DFT results

## tungsten disilicide (space group I4/mmm), S_i diffusion, at the highest saddle for diffusion within the (001) plane, S next to 2 Si and 3 W
r²SCAN results
vibrational quantum of S for the lower of two modes orthogonal to the reaction coordinate (rigid host): 55 meV
higher vibrational energy ħω of S perpendicular to the migration path (host atoms fixed): 79 meV